Relaxed structures from a DFT study of these cases:
- MoCl5 adsorbed on a full inhibitor layer of (dimethylamino)dimethyl(octyl)silane (bound by SiMe2(nOct)(NMe2) → SiC12H28N* + ½ H2; 2.6 per nm²) on bare Mo(110)
- the reaction MoCl5 → MoCl4* + Cl* at a full inhibitor layer of (dimethylamino)dimethyl(octyl)silane (bound by SiMe2(nOct)(NMe2) → SiC12H28N* + ½ H2; 2.6 per nm²) on bare Mo(110)
- the reaction [C12H28NSi]* + MoCl5 → Cl* + [C12H28NSi]MoCl4* at a full inhibitor layer of (dimethylamino)dimethyl(octyl)silane (bound by SiMe2(nOct)(NMe2) → SiC12H28N* + ½ H2; 2.6 per nm²) on bare Mo(110)
- MoCl5 adsorbed on a full inhibitor layer of (dimethylamino)dimethyl(octyl)silane (bound by SiMe2(nOct)(NMe2) → SiC12H28N* + ½ H2; 2.6 per nm²), less one molecule per cell, on bare Mo(110)

They can include metastable forms and reference structures, such as a clean host or a free molecule. Learned potentials proposed many of the starting structures, and made any amorphous part.

A slab (C48H112Mo88N4Si4), relaxed in r2SCAN+rVV10 with the first 44 atoms held:
256
Lattice="12.9631 0 0 -6.1003 11.8623 0 0 0 32.5" pbc="T T F"
Mo 6.482 0 6
Mo 9.15 0.539 6
Mo 11.819 1.078 6
Mo 1.525 1.618 6
Mo 4.194 2.157 6
Mo 6.863 2.696 6
Mo 9.532 3.235 6
Mo -0.762 3.774 6
Mo 1.906 4.314 6
Mo 4.575 4.853 6
Mo 7.244 5.392 6
Mo -3.05 5.931 6
Mo -0.381 6.47 6
Mo 2.288 7.01 6
Mo 4.957 7.549 6
Mo 7.625 8.088 6
Mo -2.669 8.627 6
Mo 0 9.166 6
Mo 2.669 9.706 6
Mo 5.338 10.245 6
Mo -4.957 10.784 6
Mo -2.288 11.323 6
Mo 0 0 8.223
Mo 2.669 0.539 8.223
Mo 5.338 1.078 8.223
Mo 8.007 1.618 8.223
Mo 10.676 2.157 8.223
Mo 0.381 2.696 8.223
Mo 3.05 3.235 8.223
Mo 5.719 3.774 8.223
Mo 8.388 4.314 8.223
Mo -1.906 4.853 8.223
Mo 0.763 5.392 8.223
Mo 3.431 5.931 8.223
Mo 6.1 6.47 8.223
Mo 8.769 7.01 8.223
Mo -1.525 7.549 8.223
Mo 1.144 8.088 8.223
Mo 3.813 8.627 8.223
Mo 6.482 9.166 8.223
Mo -3.813 9.706 8.223
Mo -1.144 10.245 8.223
Mo 1.525 10.784 8.223
Mo 4.194 11.323 8.223
Mo 4.169 2.171 10.433
Mo 4.593 4.835 10.439
Mo 7.599 8.105 10.43
Mo -0.021 9.177 10.43
Mo 2.681 9.703 10.444
Mo -4.935 10.765 10.426
Mo 6.475 0.015 10.468
Mo 9.151 0.534 10.48
Mo 11.809 1.065 10.463
Mo 1.517 1.599 10.465
Mo 6.876 2.692 10.492
Mo 9.515 3.242 10.454
Mo -0.751 3.769 10.457
Mo 1.904 4.324 10.48
Mo 7.248 5.407 10.474
Mo 9.895 5.925 10.471
Mo -0.385 6.462 10.468
Mo 2.279 6.99 10.455
Mo 4.951 7.53 10.453
Mo -2.665 8.607 10.454
Mo 5.344 10.266 10.47
Mo -2.283 11.341 10.461
Mo -0.024 0.05 12.644
Mo 2.693 0.527 12.57
Mo 10.661 2.107 12.587
Mo 0.408 2.698 12.595
Mo 3.077 3.239 12.58
Mo 5.707 3.802 12.57
Mo -1.924 4.875 12.583
Mo 3.4 6.005 12.625
Mo 6.12 6.474 12.569
Mo 8.828 6.995 12.618
Mo -1.508 7.576 12.65
Mo 1.1 8.056 12.562
Mo 3.85 8.658 12.562
Mo 6.512 9.184 12.563
Mo -3.831 9.721 12.567
Mo -1.199 10.187 12.574
Mo 1.489 10.792 12.596
Mo 5.39 1.036 12.666
Mo 8.029 1.641 12.666
Mo 4.191 11.22 12.744
Mo 8.337 4.278 12.763
Mo 0.764 5.281 12.753
C 2.678 7.568 14.247
C 6.805 0.454 14.423
C -0.69 1.508 14.358
C -2.665 6.488 14.403
H 1.702 8.208 14.376
H 11.264 2.05 14.49
H -2.118 5.493 14.552
H 3.392 8.336 14.636
H 1.16 11.277 14.574
H 7.687 1.131 14.669
H 0.022 2.285 14.733
H -1.933 7.22 14.831
H 3.255 4.063 14.885
H 1.833 3.002 15.001
H 6.463 9.696 15.045
H -2.038 10.61 14.981
H 6.785 7.33 15.133
H 4.932 8.833 15.124
N 8.385 4.547 15.205
N 1.428 5.076 15.221
H 6.324 5.002 15.268
N 4.789 10.945 15.327
H 3.693 1.4 15.404
H 9.019 2.553 15.412
H 6.722 3.287 15.375
C 2.298 3.906 15.409
H 10.306 3.729 15.547
C 5.485 9.672 15.543
H -0.333 3.997 15.624
H 2.874 10.123 15.643
H 4.81 2.718 15.665
C 7.024 4.284 15.699
Si 8.971 6.189 15.684
Si 2.326 6.547 15.745
H -4.885 11.128 15.725
Si 12.016 0.399 15.836
C 9.265 3.539 15.812
H -1.653 9.108 15.842
H -0.439 5.731 15.923
C 7.539 7.356 15.923
H 7.941 8.374 15.943
H 2.991 11.852 15.947
C 0.209 4.864 16.008
C -1.848 10.18 15.976
Si 5.905 0.538 16.114
C 4.492 1.753 16.063
C 3.515 10.906 16.06
H 4.517 5.458 16.19
H 0.366 7.977 16.279
H 2.525 3.729 16.469
H -2.79 10.279 16.543
H 5.653 9.471 16.612
N -0.738 10.834 16.632
C -5.456 11.559 16.556
C 3.879 6.164 16.725
H 4.426 7.116 16.694
H 1.444 1.704 16.781
H 6.971 4.328 16.8
C 1.211 7.576 16.847
H 9.164 3.536 16.905
H 7.063 7.157 16.892
H 10.159 1.646 16.993
H 7.752 1.88 16.99
H 4.079 1.909 17.062
H 0.436 4.692 17.072
H 3.661 10.704 17.133
H 2.554 0.437 17.205
C 11.17 1.327 17.234
H 1.786 8.435 17.211
H 7.283 10.73 17.238
C 1.507 0.734 17.288
H -1.868 4.616 17.365
C 7.093 1.145 17.456
H 11.747 2.216 17.507
C 9.54 6.114 17.507
H 0.823 7.047 17.72
H 7.756 0.334 17.779
H -1.304 6.188 17.871
H -3.483 7.154 17.857
C -2.122 5.471 17.99
H 8.687 5.619 18.004
H -0.622 9.286 18.033
C -0.63 10.382 18.003
H 11.102 0.693 18.122
H 3.55 4.636 18.221
C 3.696 5.721 18.185
H 5.692 2.533 18.347
H 5.069 8.126 18.358
H 0.29 10.728 18.473
H 2.786 6.16 18.613
H -1.481 10.714 18.626
C 6.442 1.805 18.676
H 1.635 3.036 18.721
H 5.806 5.721 18.661
C 1.205 0.938 18.771
H 0.132 1.053 18.945
H 7.917 3.325 18.959
C 4.869 6.104 19.09
H 3.013 2.046 19.159
H 1.509 0.044 19.328
H 5.895 1.063 19.27
C 1.932 2.161 19.316
C 4.984 7.605 19.319
C -2.164 4.991 19.443
H 6.495 9.957 19.355
C 7.435 2.546 19.565
H -1.336 4.291 19.618
H 9.882 4.411 19.587
H 7.086 7.592 19.758
H 4.053 7.966 19.777
H 8.241 1.872 19.883
H -3.954 9.795 19.91
H -0.009 6.552 19.997
H 4.75 5.612 20.062
H -2.538 7.023 20.062
C 6.165 8.004 20.191
H 0.326 8.954 20.339
C 6.288 9.517 20.341
H 5.827 3.647 20.456
C -2.074 6.119 20.473
H -1.42 9.012 20.452
H 2.006 4.575 20.569
H 7.874 5.034 20.681
H 5.32 9.921 20.658
C 1.671 2.468 20.784
C 6.774 3.195 20.775
C -0.633 6.409 20.891
C -4.194 9.518 20.943
H 0.59 2.55 20.953
H 3.43 3.676 21.046
H -4.082 8.435 21.021
C -0.507 8.946 21.052
C 2.35 3.76 21.219
H 6.061 7.545 21.183
C 7.364 9.968 21.324
H 2.019 1.636 21.409
C 7.626 4.272 21.433
H -0.243 5.515 21.389
H -2.649 5.867 21.371
H -5.624 11.06 21.396
H -0.442 11.093 21.397
H 6.509 2.426 21.511
H -3.441 9.972 21.591
H 8.584 3.846 21.758
C -0.486 7.623 21.807
C -0.406 10.16 21.965
H 5.981 5.366 22.257
H 2.408 6.274 22.336
H 7.12 9.59 22.324
H 8.065 6.771 22.446
H 0.451 7.556 22.371
H 0.529 10.148 22.531
C 6.936 4.953 22.605
H -1.291 7.613 22.553
C 2.106 4.155 22.668
H -1.225 10.178 22.688
H 1.026 4.216 22.851
H 3.848 5.421 22.899
C 2.762 5.487 23.009
C 7.758 6.071 23.232
H 2.482 3.37 23.333
H 6.682 4.21 23.371
H 8.684 5.656 23.646
H 6.093 7.284 23.904
H 2.549 5.799 24.034
C 6.995 6.823 24.315
H 7.6 7.615 24.761
H 6.683 6.149 25.116

A slab (C48Cl5H112Mo89N4Si4, net moment 3 μB), relaxed in r2SCAN+rVV10 with the first 44 atoms held:
262
Lattice="12.9631 0 0 -6.1003 11.8623 0 0 0 32.5" pbc="T T F"
Mo 6.482 0 6
Mo 9.15 0.539 6
Mo 11.819 1.078 6
Mo 1.525 1.618 6
Mo 4.194 2.157 6
Mo 6.863 2.696 6
Mo 9.532 3.235 6
Mo -0.762 3.774 6
Mo 1.906 4.314 6
Mo 4.575 4.853 6
Mo 7.244 5.392 6
Mo -3.05 5.931 6
Mo -0.381 6.47 6
Mo 2.288 7.01 6
Mo 4.957 7.549 6
Mo 7.625 8.088 6
Mo -2.669 8.627 6
Mo 0 9.166 6
Mo 2.669 9.706 6
Mo 5.338 10.245 6
Mo -4.957 10.784 6
Mo -2.288 11.323 6
Mo 0 0 8.223
Mo 2.669 0.539 8.223
Mo 5.338 1.078 8.223
Mo 8.007 1.618 8.223
Mo 10.676 2.157 8.223
Mo 0.381 2.696 8.223
Mo 3.05 3.235 8.223
Mo 5.719 3.774 8.223
Mo 8.388 4.314 8.223
Mo -1.906 4.853 8.223
Mo 0.763 5.392 8.223
Mo 3.431 5.931 8.223
Mo 6.1 6.47 8.223
Mo 8.769 7.01 8.223
Mo -1.525 7.549 8.223
Mo 1.144 8.088 8.223
Mo 3.813 8.627 8.223
Mo 6.482 9.166 8.223
Mo -3.813 9.706 8.223
Mo -1.144 10.245 8.223
Mo 1.525 10.784 8.223
Mo 4.194 11.323 8.223
Mo 11.79 1.065 10.447
Mo 4.176 2.178 10.424
Mo 9.511 3.235 10.438
Mo -0.749 3.77 10.444
Mo 4.594 4.834 10.428
Mo 7.605 8.105 10.419
Mo -0.016 9.179 10.434
Mo 6.465 0.002 10.479
Mo 9.142 0.536 10.479
Mo 1.509 1.592 10.471
Mo 6.87 2.679 10.491
Mo 1.91 4.326 10.464
Mo 7.249 5.4 10.455
Mo 9.897 5.929 10.461
Mo -0.383 6.466 10.464
Mo 2.277 6.991 10.46
Mo 4.948 7.531 10.453
Mo -2.66 8.611 10.457
Mo 2.675 9.707 10.462
Mo 5.336 10.267 10.494
Mo -4.934 10.772 10.454
Mo -2.277 11.341 10.488
Mo 6.117 6.481 12.536
Mo 2.765 0.619 12.573
Mo 10.651 2.104 12.564
Mo 0.406 2.722 12.554
Mo 3.083 3.246 12.59
Mo 5.695 3.776 12.576
Mo -1.922 4.866 12.555
Mo 3.397 5.994 12.62
Mo 8.848 7.01 12.599
Mo -1.488 7.549 12.637
Mo 1.128 8.023 12.565
Mo 3.824 8.63 12.601
Mo 6.46 9.127 12.55
Mo -3.871 9.694 12.585
Mo -1.155 10.19 12.641
Mo 1.491 10.797 12.589
Mo 12.871 0.078 12.708
Mo 5.392 1.041 12.718
Mo 8.028 1.637 12.667
Mo 8.333 4.288 12.682
Mo 0.799 5.264 12.75
Mo 4.198 11.202 12.778
C -2.612 6.393 14.347
C 2.655 7.483 14.337
C -0.804 1.602 14.365
H 11.291 2.356 14.421
Cl -4.433 11.387 14.448
H -2.141 5.361 14.52
H 1.631 8.002 14.476
C 6.715 0.525 14.601
H 1.123 11.38 14.609
H 0.029 2.259 14.71
H 3.363 8.262 14.708
H 7.589 1.201 14.8
H 3.236 3.736 14.813
H -1.874 7.063 14.839
H 6.304 5.369 14.882
H 6.891 7.406 14.87
H 6.624 9.914 14.945
N 8.251 4.614 14.999
H 1.722 2.819 15.071
H 6.388 3.607 15.067
N 1.51 4.941 15.139
H 5.192 8.888 15.138
Cl -1.963 9.563 15.095
N 4.801 10.964 15.244
H 8.561 2.571 15.305
H 0.68 9.821 15.336
C 2.279 3.707 15.372
H -0.379 4.05 15.409
C 6.842 4.565 15.378
H 3.849 1.267 15.462
H 10.001 3.547 15.45
H 3.088 9.816 15.461
C 5.68 9.803 15.483
H 4.561 5.083 15.602
Si 8.968 6.184 15.589
H 8.099 8.444 15.626
C 8.939 3.52 15.68
C 7.631 7.461 15.676
H -0.314 5.771 15.774
Si 2.512 6.317 15.78
Si 11.693 0.594 15.88
C 0.231 4.835 15.859
H 2.856 11.494 15.894
C 3.554 10.663 15.95
H 4.85 6.696 16.143
C 4.22 5.816 16.329
Si 5.956 0.491 16.373
C 4.092 0.806 16.432
H 2.551 3.588 16.431
C 0.707 9.638 16.406
H 3.302 0.027 16.48
H 6.704 4.674 16.463
H 5.931 9.685 16.546
H 9.442 1.489 16.624
H 7.125 7.398 16.645
H 0.12 8.748 16.593
H 1.725 9.435 16.716
H 8.795 3.565 16.763
H 6.773 2.707 16.899
H 0.373 4.605 16.919
H -5.249 11.449 16.855
C 10.439 1.379 17.025
H 1.616 1.768 17.049
H -1.981 4.428 16.98
H 3.734 10.409 17.005
C 0.072 0.285 17.131
H 3.88 1.51 17.238
N 0.185 10.771 17.203
H 0.044 2.468 17.304
C 1.653 6.848 17.348
H 0.599 7.094 17.289
H 10.777 2.351 17.382
C 9.478 5.943 17.385
C 6.713 1.795 17.491
C 0.679 1.619 17.589
Mo -1.978 10.266 17.617
H 7.756 1.51 17.67
H 4.938 4.331 17.719
C -2.218 5.165 17.749
C 4.437 5.301 17.765
H -1.383 5.869 17.762
H -3.446 6.951 17.814
H 2.169 7.688 17.812
H 10.37 0.729 17.903
H 8.596 5.479 17.858
Cl -4.232 9.532 17.899
H 4.568 8.164 18
H 6.426 11.671 17.979
H 1.734 6.013 18.052
H 6.269 6.348 18.231
H 3.487 5.106 18.27
H 2.006 11.139 18.259
C 0.978 10.825 18.461
H 5.059 2.556 18.673
C 5.266 6.222 18.659
Cl -1.257 8.327 18.708
C 6.067 2.158 18.833
H 2.525 3.186 18.894
C 4.671 7.595 18.935
H 0.985 9.827 18.899
H 0.914 3.88 18.977
H 7.07 4.064 18.985
C 0.949 1.74 19.084
H 9.815 3.798 19.138
C -2.26 4.444 19.095
H -1.395 3.77 19.159
H 5.167 10.38 19.199
H 0.52 11.494 19.179
H 3.659 7.478 19.341
H 1.615 0.937 19.411
C 1.557 3.098 19.408
H 5.909 1.284 19.461
H 0.006 1.617 19.633
C 6.886 3.179 19.61
H 5.413 5.725 19.621
H 6.551 8.423 19.583
Cl -2.121 11.476 19.631
H 7.876 2.758 19.831
C 5.51 8.394 19.924
C 4.997 9.814 20.126
H -1.389 6.053 20.211
C -2.238 5.367 20.303
H 9.833 6.004 20.313
H 3.91 9.788 20.277
H -5.43 10.899 20.255
H 2.937 5.181 20.591
H 5.191 3.95 20.679
H 1.208 5.47 20.666
C 1.747 3.405 20.888
C 6.213 3.615 20.905
H 7.282 5.484 20.888
H 5.516 7.868 20.889
C 2.02 4.886 21.123
C 7.175 10.564 21.23
H 2.562 2.795 21.295
C 5.652 10.55 21.294
H 5.273 11.577 21.321
H 0.843 3.115 21.436
H 7.597 9.57 21.392
H 6.096 2.752 21.57
H -1.222 3.988 21.598
C -2.125 4.612 21.619
C 6.966 4.731 21.622
H 9.996 3.916 21.723
H -5.366 11.227 21.988
H 7.891 4.333 22.054
H 3.21 7.141 22.212
H 5.328 10.082 22.232
H 5.233 5.825 22.257
H 1.463 7.331 22.356
C 2.146 5.287 22.586
H 7.307 7.228 22.635
C 6.15 5.42 22.705
H -1.193 6.193 22.733
C -2.068 5.536 22.826
H -2.942 6.199 22.818
C 2.326 6.79 22.753
H 2.989 4.754 23.039
H 1.249 4.96 23.125
C 6.909 6.546 23.397
H 5.821 4.686 23.45
H 2.446 7.071 23.801
H 7.781 6.128 23.912
H 5.197 7.784 23.872
H -1.156 4.105 24.144
C -2.006 4.797 24.155
H 10.062 4.173 24.262
C 6.048 7.325 24.38
H 6.614 8.121 24.868
H 5.651 6.67 25.16
C -1.888 5.738 25.346
H -0.982 6.345 25.273
H -2.738 6.424 25.387
H -1.85 5.195 26.291

A slab (C48Cl5H112Mo89N4Si4, net moment 3 μB), relaxed in r2SCAN+rVV10 with the first 44 atoms held:
262
Lattice="12.9631 0 0 -6.1003 11.8623 0 0 0 32.5" pbc="T T F"
Mo 6.482 0 6
Mo 9.15 0.539 6
Mo 11.819 1.078 6
Mo 1.525 1.618 6
Mo 4.194 2.157 6
Mo 6.863 2.696 6
Mo 9.532 3.235 6
Mo -0.762 3.774 6
Mo 1.906 4.314 6
Mo 4.575 4.853 6
Mo 7.244 5.392 6
Mo -3.05 5.931 6
Mo -0.381 6.47 6
Mo 2.288 7.01 6
Mo 4.957 7.549 6
Mo 7.625 8.088 6
Mo -2.669 8.627 6
Mo 0 9.166 6
Mo 2.669 9.706 6
Mo 5.338 10.245 6
Mo -4.957 10.784 6
Mo -2.288 11.323 6
Mo 0 0 8.223
Mo 2.669 0.539 8.223
Mo 5.338 1.078 8.223
Mo 8.007 1.618 8.223
Mo 10.676 2.157 8.223
Mo 0.381 2.696 8.223
Mo 3.05 3.235 8.223
Mo 5.719 3.774 8.223
Mo 8.388 4.314 8.223
Mo -1.906 4.853 8.223
Mo 0.763 5.392 8.223
Mo 3.431 5.931 8.223
Mo 6.1 6.47 8.223
Mo 8.769 7.01 8.223
Mo -1.525 7.549 8.223
Mo 1.144 8.088 8.223
Mo 3.813 8.627 8.223
Mo 6.482 9.166 8.223
Mo -3.813 9.706 8.223
Mo -1.144 10.245 8.223
Mo 1.525 10.784 8.223
Mo 4.194 11.323 8.223
Mo 9.516 3.241 10.42
Mo 4.585 4.828 10.436
Mo 2.27 6.981 10.444
Mo 4.952 7.534 10.437
Mo 7.604 8.11 10.405
Mo -0.03 9.163 10.437
Mo -4.923 10.778 10.449
Mo 9.149 0.548 10.462
Mo 11.796 1.069 10.455
Mo 1.508 1.592 10.485
Mo 4.185 2.17 10.451
Mo 6.855 2.669 10.492
Mo -0.752 3.773 10.458
Mo 1.904 4.313 10.464
Mo 7.242 5.4 10.452
Mo 9.9 5.934 10.464
Mo -0.393 6.46 10.475
Mo -2.656 8.613 10.462
Mo 2.672 9.719 10.459
Mo 5.349 10.28 10.477
Mo -2.265 11.35 10.505
Mo 0.365 11.851 10.483
Mo 6.13 6.498 12.532
Mo 1.12 8.015 12.534
Mo 3.87 8.637 12.538
Mo 6.472 9.145 12.534
Mo 1.558 10.762 12.545
Mo 2.768 0.625 12.606
Mo 8.042 1.582 12.59
Mo 10.659 2.107 12.56
Mo 0.406 2.728 12.585
Mo 3.06 3.259 12.609
Mo 5.664 3.759 12.6
Mo 8.331 4.28 12.621
Mo -1.936 4.881 12.584
Mo 3.375 5.974 12.586
Mo 8.83 7.019 12.594
Mo -3.882 9.697 12.57
Mo 12.878 0.062 12.726
Mo -1.528 7.555 12.682
Mo -1.106 10.218 12.656
Mo 0.764 5.276 12.782
Mo 4.206 11.204 12.796
Mo 5.339 1.06 12.906
C 2.715 7.52 14.183
H 1.783 8.226 14.322
C 12.075 1.59 14.405
H 11.303 2.451 14.398
C -2.82 6.379 14.401
Cl -4.419 11.287 14.447
H 5.979 4.876 14.541
H -2.297 5.38 14.585
H 3.51 8.212 14.568
H -0.012 2.164 14.79
H 6.33 6.912 14.82
N 8.044 4.413 14.884
H 3.195 3.98 14.955
H -2.197 7.089 14.98
H -0.11 11.612 15.007
H 8.501 2.378 15.104
H 1.732 2.98 15.131
H 6.334 3.18 15.051
H 5.197 8.903 15.09
C 5.909 0.836 15.159
C 6.618 4.229 15.183
N 1.39 5.077 15.191
H 6.552 10.033 15.219
N 4.633 10.941 15.191
H 6.961 1.149 15.263
H 7.485 8.162 15.311
Cl -1.537 9.571 15.257
H 2.932 9.709 15.378
H 9.817 3.463 15.502
C 2.224 3.894 15.474
Si 8.642 6.023 15.492
C 7.156 7.147 15.512
H 2.612 11.422 15.538
C 8.74 3.334 15.58
H -0.441 4.098 15.554
C 5.536 9.83 15.556
Si 2.319 6.539 15.699
H -0.474 5.847 15.82
C 3.322 10.638 15.785
Si 11.459 0.596 15.881
C 0.124 4.947 15.943
H 3.009 1.349 15.963
H 6.386 4.515 16.214
H 4.555 5.54 16.212
H 0.392 8.018 16.268
H 0.719 10.432 16.424
H 2.434 3.794 16.55
H 6.723 7.135 16.52
H 9.096 1.25 16.645
H 8.451 3.299 16.635
H 4.384 7.228 16.573
H 5.582 9.685 16.645
C 3.88 6.257 16.68
H -3.367 11.719 16.696
C 1.231 7.553 16.788
C 3.298 0.794 16.863
Si 5.166 0.956 16.862
H 3.397 10.524 16.872
H -5.385 11.704 16.892
C 10.112 1.264 17.019
H 0.306 4.787 17.01
H 1.071 2.157 17.101
C -0.171 0.399 17.18
H 5.192 3.369 17.158
H 10.626 4.321 17.191
H 1.863 8.35 17.185
H -0.597 2.545 17.332
C 9.018 5.803 17.322
Cl -4.38 9.281 17.34
H 10.329 2.259 17.401
C 0.853 10.769 17.447
H 1.706 11.447 17.513
C 0.179 1.831 17.636
H 0.826 7.02 17.648
H 2.874 1.263 17.748
H 8.11 5.303 17.703
H 8.965 6.815 17.738
Mo -2.233 10.257 17.744
C 5.464 2.54 17.817
H 10.14 0.594 17.885
C 10.258 5.093 17.874
H 6.544 2.651 17.988
H -1.897 5.826 17.968
N -0.34 11.456 17.958
H 6.262 11.698 18.016
H 1.045 9.904 18.081
C 3.681 5.952 18.176
H 4.09 8.788 18.231
H 3.963 4.917 18.357
H 2.626 6.025 18.459
H 5.537 6.854 18.826
Cl -1.288 8.392 18.792
H 3.74 3.197 18.938
H -0.062 4.121 18.905
H 1.651 3.779 18.964
C 0.387 2.041 19.133
C 4.704 2.722 19.144
C 4.477 6.851 19.116
H 9.169 3.739 19.158
C 9.997 4.459 19.243
C 3.972 8.284 19.2
H 4.691 10.999 19.327
H 6.951 0.62 19.398
C 0.688 3.508 19.42
H 2.894 8.278 19.414
C 0.019 11.768 19.367
H 1.188 1.392 19.504
H 10.874 3.874 19.547
H 4.43 1.781 19.617
H 5.879 4.463 19.586
H -0.525 1.743 19.666
H 0.337 10.837 19.842
Cl -3.093 11.138 19.765
H 5.276 0.278 19.928
C 5.496 3.583 20.12
H 8.739 5.987 20.118
H 4.438 6.426 20.123
H 5.779 8.977 20.13
C 9.683 5.474 20.337
H -2.511 6.255 20.328
C 4.698 9.084 20.273
C 4.328 10.561 20.267
H 3.235 10.664 20.253
H 6.385 3.029 20.449
H 0.069 5.925 20.379
H 1.798 5.758 20.611
H 6.931 11.372 20.64
C 0.692 3.929 20.882
H 3.778 4.537 20.969
C 0.825 5.443 21.014
H 10.745 0.551 21.306
C 4.698 4.056 21.326
H 4.473 8.651 21.257
H 1.499 3.424 21.425
H -0.245 3.603 21.352
C 4.902 11.356 21.438
H 6.025 5.734 21.53
C 6.413 11.208 21.588
H 8.834 4.08 21.743
C 9.616 4.849 21.725
H 4.373 3.199 21.927
H 10.561 4.326 21.926
H 0.062 7.974 21.86
H 6.687 10.209 21.931
H 1.801 7.807 22.105
C 5.48 5.044 22.187
H 12.911 0.061 22.31
C 0.684 5.978 22.432
H 4.408 11.037 22.363
H 3.806 6.34 22.532
C 0.822 7.494 22.483
H 8.351 6.263 22.748
H -2.927 6.734 22.654
H 6.248 4.512 22.758
H -0.295 5.683 22.83
C 9.375 5.877 22.826
H 1.434 5.509 23.078
C 4.6 5.862 23.122
H 5.913 7.559 23.163
H 0.72 7.878 23.499
H 4.088 5.201 23.832
C 5.362 6.941 23.882
H 8.848 3.323 23.98
H 3.71 8.327 24.088
C 9.617 5.345 24.238
H -2.3 5.029 24.321
H 6.12 6.474 24.521
C 8.709 4.186 24.634
H 7.658 4.477 24.579
C 4.447 7.824 24.719
H 9.488 6.164 24.953
H 5.006 8.592 25.256
H 3.897 7.233 25.456
H 8.909 3.859 25.655
